DFT results

Compound  Space group  Case  Theory  Remark  Result
yttrium hafnate pyrochlore  -  (111) face  r²SCAN  may be polar  surface energy σ 1.60 J/m²
Ba2Sc2O5  P4/mmm, No. 123  (210) face  r²SCAN  -  surface energy σ 0.89 J/m²
Ba12V4O19  C2/m  (101) surface  r²SCAN  -  electron work function 2.31 eV
Cr8PaSn7GeAs7O48  Cmm2, No. 35  -  r2SCAN+U  -  bulk modulus K 219 GPa